Computed values

## face-centred cubic Ir(111) contact with a 7-atomic-layer rocksalt-structure TiN(111) interlayer, N-terminated, layers given from bottom to top, coincidence supercell of 16:13:16 surface cells, strain ≤ 0.5%, close-packed directions rotated by 14° then 14° from one crystal to the next, leads in twin orientation
r²SCAN results
remark: an idealized interface; a lower structure may exist
interfacial interlayer distance at the upper TiN/Ir interface: 1.87 Å
minimum N-Ir distance at the interface between the TiN and the upper Ir: 1.98 Å
minimum Ti-Ir distance at the interface between the TiN and the upper Ir: 2.95 Å

## hcp Ru(0001) / one sheet of h-BN / hcp Ru(0001) junction, bottom first, surface-cell ratio 13:16:13, strained no more than 1.4%, each crystal rotated 14° then 14° from the previous one measured between close-packed rows, zigzag rows of the sheet
r2SCAN+rVV10 results
remark: an idealized interface; a layer is distorted or partly rebuilt
interlayer spacing (between the lower Ru and the h-BN): 2.65 Å
shortest Ru-B distance (between the lower Ru and the h-BN): 2.49 Å
shortest Ru-N distance (between the lower Ru and the h-BN): 2.14 Å

## fcc Ir(111)/CsCl-type RuAl(110) interface, listed bottom to top, 15:8 surface-cell match, strain ≤ 1.7%, close-packed rows parallel
r²SCAN results
remark: an idealized interface
interplanar distance across the Ir/RuAl interface (Ir lower, RuAl upper): 2.22 Å
shortest interfacial Ir–Al bond length, lower Ir to upper RuAl: 2.59 Å
shortest interfacial Ir–Ru bond length, lower Ir to upper RuAl: 2.57 Å

## fcc Ir(111) / 4 atomic planes of CsCl-type NiAl(110) / fcc Ir(111) junction, listed from the bottom up, matched at 13:7:13 surface cells, strained by up to 1.8%, close-packed rows parallel, the two leads twinned
r²SCAN results
remark: an idealized interface
interfacial interlayer distance at the upper NiAl/Ir interface: 2.16 Å
minimum Al-Ir distance at the interface between the NiAl and the upper Ir: 2.49 Å
minimum Ni-Ir distance at the interface between the NiAl and the upper Ir: 2.54 Å

## fcc Cu(111) / 7 atomic planes of Ta-terminated rock-salt TaN(111) / 3 atomic planes of bcc Ta(110) / fcc Cu(111) junction, listed from the bottom up, matched at 19:13:14:19 surface cells, strained by up to 3.9%, each crystal's close-packed rows turned from the last one's by 10° then 16° then 7°, the two leads aligned
r²SCAN results
remark: an idealized interface
interlayer distance from the underlying Cu to the TaN: 2.12 Å
closest Cu-N approach between the lower Cu and the TaN: 3.32 Å
closest Cu-Ta approach between the lower Cu and the TaN: 2.55 Å

## face-centred cubic Rh(111) contact with a 11-atomic-layer rocksalt-structure TiN(111) interlayer, N-terminated, layers given from bottom to top, coincidence supercell of 9:7:9 surface cells, strain ≤ 1.2%, close-packed directions rotated by 19° then 19° from one crystal to the next, leads in twin orientation
r²SCAN results
remark: an idealized interface
interfacial interlayer distance at the upper TiN/Rh interface: 1.88 Å
minimum N-Rh distance at the interface between the TiN and the upper Rh: 1.99 Å
minimum Ti-Rh distance at the interface between the TiN and the upper Rh: 2.92 Å

## fcc Cu(111) / 4 atomic planes of Mo2N (fcc metal with ordered N in half of its octahedral holes)(001) / fcc Cu(111) junction, layers given from bottom to top, coincidence supercell of 10:3:10 surface cells, strain ≤ 2%, close-packed directions rotated by 14° then 14° from one crystal to the next, leads in twin orientation
r²SCAN results
remark: an idealized interface
interfacial interlayer distance at the upper Mo2N/Cu interface: 2.33 Å
minimum N-Cu distance at the interface between the Mo2N and the upper Cu: 2.22 Å
minimum Mo-Cu distance at the interface between the Mo2N and the upper Cu: 2.58 Å

## CsCl-type NiAl(110) / one sheet of 2H-MoS2 / CsCl-type NiAl(110) junction, bottom first, surface-cell ratio 9:12:9, strained no more than 1.7%, each crystal rotated 14° then 14° from the previous one measured between close-packed rows, zigzag rows of the sheet
r2SCAN+rVV10 results
remark: an idealized interface
interlayer spacing (between the lower NiAl and the 2H-MoS2): 2.35 Å
shortest Al-S distance (between the lower NiAl and the 2H-MoS2): 2.45 Å
shortest Ni-S distance (between the lower NiAl and the 2H-MoS2): 2.22 Å

## structure with 4 atomic layers of bcc molybdenum (110) sandwiched between fcc rhodium (111) leads, layers given from bottom to top, coincidence supercell of 6:5:6 surface cells, strain ≤ 3%, close-packed directions rotated by 19° then 19° from one crystal to the next, leads in twin orientation
r²SCAN results
remark: an idealized interface; a lower structure may exist
interlayer distance between the lower Rh and Mo: 2.24 Å
Rh–Mo distance of closest approach between the Mo interlayer and the Rh beneath it: 2.42 Å

## fcc Al(111)/CsCl-type RuAl(110) interface, listed bottom to top, 13:7 surface-cell match, strain ≤ 1.2%, close-packed rows parallel
r²SCAN results
remark: an idealized interface
interplanar distance across the Al/RuAl interface (Al lower, RuAl upper): 2.16 Å
shortest Al-Al distance (between the lower Al and the upper RuAl): 2.71 Å
shortest interfacial Al–Ru bond length, lower Al to upper RuAl: 2.44 Å

## hcp Ru(0001) / I4/mmm Al4Ca(100) junction, from bottom to top, interface supercell of 29:4 surface cells, strain no more than 2.2%, close-packed rows 9° off those of the crystal before
r²SCAN results
remark: an idealized interface
interplanar distance across the Ru/Al4Ca interface (Ru lower, Al4Ca upper): 2.17 Å
shortest interfacial Ru–Al bond length, lower Ru to upper Al4Ca: 2.41 Å
shortest interfacial Ru–Ca bond length, lower Ru to upper Al4Ca: 2.84 Å

## fcc Rh(111) / 1 atomic plane of hcp Ru(0001) / fcc Rh(111) junction, listed from the bottom up, strained by up to 0.4%, close-packed rows parallel, the two leads twinned
r²SCAN results
remark: an idealized interface
interlayer distance between the lower Rh and Ru: 2.14 Å
Rh–Ru distance of closest approach between the Ru interlayer and the Rh beneath it: 2.65 Å

## 3 atomic planes of N-terminated cubic (rock-salt) TiN(111) sandwiched between two bcc Mo(110) electrodes, ordered bottom → top, 10:9:10 lateral supercell, strained ≤0.9%, close-packed directions in parallel
r²SCAN results
remark: an idealized interface
interlayer distance from the underlying Mo to the TiN: 1.25 Å
closest Mo-N approach between the lower Mo and the TiN: 2.07 Å
closest Mo-Ti approach between the lower Mo and the TiN: 2.86 Å

## bcc Mo(110) / Ti-terminated Mn5Si3-type Ti5Si3(10-10) junction, from bottom to top, interface supercell of 11:2 surface cells, strain no more than 1.1%, close-packed rows 8° off those of the crystal before
r²SCAN results
remark: an idealized interface
interplanar distance across the Mo/Ti5Si3 interface (Mo lower, Ti5Si3 upper): 2.25 Å
shortest interfacial Mo–Si bond length, lower Mo to upper Ti5Si3: 2.63 Å
shortest interfacial Mo–Ti bond length, lower Mo to upper Ti5Si3: 2.41 Å

## Al-terminated θ-CuAl2(110) / 1 atomic plane of rock-salt TiN(001) / Al-terminated θ-CuAl2(110) junction, stacking sequence from the bottom, 5:12:5 surface-cell match, coherency strain at most 2.8%, relative azimuthal rotation of close-packed rows between neighbours 16° then 16°
r²SCAN results
remark: an idealized interface
interface distance d_int between TiN and the top CuAl2: 2.25 Å
minimum N-Al distance at the interface between the TiN and the upper CuAl2: 1.93 Å
minimum N-Cu distance at the interface between the TiN and the upper CuAl2: 2.11 Å
minimum Ti-Al distance at the interface between the TiN and the upper CuAl2: 2.70 Å
minimum Ti-Cu distance at the interface between the TiN and the upper CuAl2: 2.67 Å

## C54 TiSi2(001) / CsCl-type RhAl(110) junction, bottom → top, 5:8 surface cells, max. strain 1%, θ = 23° between close-packed rows of successive crystals, axes a < b < c
r²SCAN results
remark: an idealized interface
interlayer spacing (between the lower TiSi2 and the upper RhAl): 2.27 Å
closest contact between silicon in the TiSi2 below and aluminum in the RhAl above: 2.68 Å
closest contact between silicon in the TiSi2 below and rhodium in the RhAl above: 2.39 Å
closest contact between titanium in the TiSi2 below and aluminum in the RhAl above: 2.58 Å
closest contact between titanium in the TiSi2 below and rhodium in the RhAl above: 3.09 Å

## hcp Ru(0001) / 3 atomic planes of Ta-terminated WC-type TaN(0001) / hcp Ru(0001) junction, stacking sequence from the bottom, 16:13:16 surface-cell match, coherency strain at most 1.4%, relative azimuthal rotation of close-packed rows between neighbours 14° then 14°
r²SCAN results
remark: an idealized interface; a layer is distorted or partly rebuilt; a lower structure may exist
interlayer distance from the underlying Ru to the TaN: 2.27 Å
closest Ru-N approach between the lower Ru and the TaN: 3.65 Å
closest Ru-Ta approach between the lower Ru and the TaN: 2.47 Å

## the C11b WSi2(110) / 7 atomic planes of N-terminated rock-salt TaN(111) / C11b WSi2(110) junction, listed from the bottom up, matched at 3:7:3 surface cells, strained by up to 3.4%, each crystal's close-packed rows turned from the last one's by 19° then 19°
r²SCAN results
remark: an idealized interface; a layer is distorted or partly rebuilt; a lower structure may exist
d_interlayer (bottom WSi2/TaN): 1.67 Å
minimum Si–N separation across the lower WSi2/TaN interface: 1.84 Å
minimum Si–Ta separation across the lower WSi2/TaN interface: 3.14 Å
minimum W–N separation across the lower WSi2/TaN interface: 2.09 Å
minimum W–Ta separation across the lower WSi2/TaN interface: 2.90 Å

## the Si-terminated fluorite NiSi2(111) / C11b WSi2(110) junction, listed from the bottom up, matched at 4:3 surface cells, strained by up to 1.6%, close-packed rows parallel
r²SCAN results
remark: an idealized interface
interlayer spacing (between the lower NiSi2 and the upper WSi2): 2.02 Å
shortest Si-Si distance (between the lower NiSi2 and the upper WSi2): 2.38 Å
closest contact between silicon in the NiSi2 below and tungsten in the WSi2 above: 2.46 Å
closest contact between nickel in the NiSi2 below and silicon in the WSi2 above: 2.33 Å
closest contact between nickel in the NiSi2 below and tungsten in the WSi2 above: 2.90 Å

## the fcc Ir(111) / C40 NbSi2(0001) junction, listed from the bottom up, matched at 3:1 surface cells, strained by up to 0.9%, close-packed rows parallel
r²SCAN results
remark: an idealized interface
interplanar distance across the Ir/NbSi2 interface (Ir lower, NbSi2 upper): 2.12 Å
shortest interfacial Ir–Si bond length, lower Ir to upper NbSi2: 2.36 Å
shortest interfacial Ir–Nb bond length, lower Ir to upper NbSi2: 2.68 Å

## the fcc Rh(111) / 4 atomic planes of rock-salt TiC(001) / fcc Rh(111) junction, listed from the bottom up, matched at 15:10:15 surface cells, strained by up to 1.4%, each crystal's close-packed rows turned from the last one's by 4° then 4°, the two leads twinned
r²SCAN results
remark: an idealized interface
interfacial interlayer distance at the upper TiC/Rh interface: 2.15 Å
minimum C-Rh distance at the interface between the TiC and the upper Rh: 2.07 Å
minimum Ti-Rh distance at the interface between the TiC and the upper Rh: 2.49 Å

## W2N (fcc metal with ordered N in half of its octahedral holes)(001) / bcc Mo(110) junction, from bottom to top, interface supercell of 3:8 surface cells, strain no more than 2%, close-packed rows 8° off those of the crystal before
r²SCAN results
remark: an idealized interface; a lower structure may exist
interlayer spacing (between the lower W2N and the upper Mo): 2.67 Å
shortest N–Mo bond length across the W2N(bottom)/Mo(top) interface: 3.49 Å
shortest W–Mo bond length across the W2N(bottom)/Mo(top) interface: 2.73 Å

## bcc Mo(110) / one sheet of graphene / CsCl-type NiAl(110) junction, bottom first, surface-cell ratio 19:26:12, strained no more than 2.5%, each crystal rotated 5° then 8° from the previous one measured between close-packed rows, zigzag rows of the sheet
r2SCAN+rVV10 results
remark: an idealized interface
interlayer spacing (between the graphene and the upper NiAl): 3.49 Å
shortest C-Al distance (between the graphene and the upper NiAl): 3.05 Å
shortest C-Ni distance (between the graphene and the upper NiAl): 3.41 Å

## hcp Ru(0001) / PtSi(010) (MnP type) junction, from bottom to top, interface supercell of 16:3 surface cells, strain no more than 2.5%, close-packed rows 8° off those of the crystal before
r²SCAN results
remark: an idealized interface; a lower structure may exist
interplanar distance across the Ru/PtSi interface (Ru lower, PtSi upper): 2.16 Å
shortest interfacial Ru–Si bond length, lower Ru to upper PtSi: 2.34 Å
shortest interfacial Ru–Pt bond length, lower Ru to upper PtSi: 2.64 Å

## bcc Mo(110) / one sheet of 2H-MoS2 / bcc Mo(110) junction, bottom first, surface-cell ratio 6:5:6, strained no more than 1.5%, each crystal rotated 19° then 19° from the previous one measured between close-packed rows, zigzag rows of the sheet
r2SCAN+rVV10 results
remark: an idealized interface
interlayer spacing (between the lower Mo and the 2H-MoS2): 2.19 Å
shortest Mo-S distance (between the lower Mo and the 2H-MoS2): 2.43 Å
shortest Mo-Mo distance (between the lower Mo and the 2H-MoS2): 3.63 Å

## the fcc Cu(111) / C40 VSi2(0001) junction, listed from the bottom up, matched at 3:1 surface cells, strained by up to 1.7%, close-packed rows parallel
r²SCAN results
remark: an idealized interface
interplanar distance across the Cu/VSi2 interface (Cu lower, VSi2 upper): 2.07 Å
shortest interfacial Cu–Si bond length, lower Cu to upper VSi2: 2.45 Å
shortest interfacial Cu–V bond length, lower Cu to upper VSi2: 2.62 Å

## MnP-type NiSi(010) / 4 atomic planes of bcc Ta(110) / MnP-type NiSi(010) junction, stacking sequence from the bottom, 3:11:3 surface-cell match, coherency strain at most 1.1%, relative azimuthal rotation of close-packed rows between neighbours 7° then 7°
r²SCAN results
remark: an idealized interface; a lower structure may exist
interlayer spacing (between the Ta and the upper NiSi): 2.12 Å
min. interfacial d(Ta-Si) (Ta layer to top NiSi): 2.52 Å
min. interfacial d(Ta-Ni) (Ta layer to top NiSi): 2.55 Å

## D513 Ni2Al3(11-20) / 7 atomic planes of N-terminated rock-salt TiN(111) / D513 Ni2Al3(11-20) junction, stacking sequence from the bottom, 3:14:3 surface-cell match, coherency strain at most 4.1%, relative azimuthal rotation of close-packed rows between neighbours 17° then 17°
r²SCAN results
remark: an idealized interface; a lower structure may exist
interface distance d_int between TiN and the top Ni2Al3: 1.12 Å
minimum N-Al distance at the interface between the TiN and the upper Ni2Al3: 1.90 Å
minimum N-Ni distance at the interface between the TiN and the upper Ni2Al3: 1.89 Å
minimum Ti-Al distance at the interface between the TiN and the upper Ni2Al3: 2.81 Å
minimum Ti-Ni distance at the interface between the TiN and the upper Ni2Al3: 2.72 Å

## bcc W(110) / 6 atomic planes of Ta-terminated anti-CdI2-type Ta2N(0001) / bcc W(110) junction, ordered bottom → top, 9:8:9 lateral supercell, strained ≤2.1%, close-packed directions in parallel
r²SCAN results
remark: an idealized interface
interfacial interlayer distance at the upper Ta2N/W interface: 2.35 Å
minimum N-W distance at the interface between the Ta2N and the upper W: 3.73 Å
minimum Ta-W distance at the interface between the Ta2N and the upper W: 2.75 Å

## the fcc Cu(111) / Lu-terminated CrB-type LuSi(010) junction, listed from the bottom up, matched at 6:2 surface cells, strained by up to 3%, close-packed rows parallel
r²SCAN results
remark: an idealized interface
interplanar distance across the Cu/LuSi interface (Cu lower, LuSi upper): 2.17 Å
shortest interfacial Cu–Si bond length, lower Cu to upper LuSi: 2.36 Å
shortest interfacial Cu–Lu bond length, lower Cu to upper LuSi: 2.65 Å

## the fcc Ir(111) / 2 atomic planes of hcp Ru(0001) / fcc Ir(111) junction, listed from the bottom up, strained by up to 0.4%, close-packed rows parallel, the two leads aligned
r²SCAN results
remark: an idealized interface
interlayer distance between Ru and the upper Ir: 2.17 Å
d_min(Ru–Ir) at the top Ru/Ir interface: 2.68 Å

## fcc Cu(111) / 4 atomic planes of fcc Al(111) / fcc Cu(111) junction, written from the bottom layer up, lattice-matched with 9:7:9 surface cells, strains up to 1%, close-packed rows misoriented by 19° at the lower interface and 19° at the upper, upper lead in the same crystal orientation as the lower
r²SCAN results
remark: an idealized interface
interlayer distance between the lower Cu and Al: 2.15 Å
Cu–Al distance of closest approach between the Al interlayer and the Cu beneath it: 2.37 Å